{"formula": "GaBP2", "sg": "Cmmm", "xc": "PET-MAD-S 1.6 (machine-learned potential)", "longitudinal wave speed cL in a polycrystal [km/s]": 7.368, "aggregate shear-wave velocity VS [km/s]": 4.286, "elastic-constant Debye temperature TD [K]": 555.8}
{"formula": "tetragonal RhPt2Al3", "sg": "No. 123", "xc": "optB88-vdW", "calculated band-gap energy [eV]": 0.00}
{"formula": "tetragonal K2Sc2As2O", "sg": "No. 139", "case": "neutral arsenic self-interstitial, vs. pure elements, 35 atoms/cell", "xc": "N12", "remark": "doubtful: it includes the strain energy of another functional's geometry", "defect formation energy [eV]": 1.71}
{"formula": "monoclinic Mg2Sn2GeO8 (100)", "sg": "No. 12", "case": "d_slab = 10.0 Å", "xc": "r2SCAN meta-GGA", "surface energy per unit area [J m⁻²]": 0.83}